crystal	space group	theory	bulk modulus B_0 [GPa]
Ir₃Sc₄	R-3m	GGA-PBEsol	139